DFT results

| Formula | Functional | Result |
|---|---|---|
| B-type CoSi2 contact to 2.05 × 10²⁰ cm⁻³ doped Si with 1/3 monolayer of B in atomic plane 0 | Our DFT code (LDA) | W_sep 3.35 J m-2; depth of the electron chemical potential in the slab's own bands 0.00 eV; log10 specific contact resistivity, n-type -8.62 Ω cm²; log₁₀ ρc,p -9.01 Ω cm² |
| copper Σ5(210) tilt boundary with oxygen and titanium impurities | Our DFT code (PBE) | W_sep 1.79 J m-2; grain boundary segregation energy -1.94 eV per solute; grain boundary excess volume per unit area 1.07 Å |
| Σ7(21-30) rhenium bicrystal with both B and H at the interface | VASP (PBEsol) | W_sep 5.63 J m-2; grain-boundary embrittlement energy E_emb -0.210 eV per solute; grain boundary excess volume per unit area 0.318 Å |
| copper Σ5(310) tilt boundary with boron and niobium impurities | VASP (PBEsol) | W_sep 3.91 J m-2; grain boundary segregation energy -1.59 eV per solute; grain-boundary embrittlement energy E_emb -0.660 eV per solute |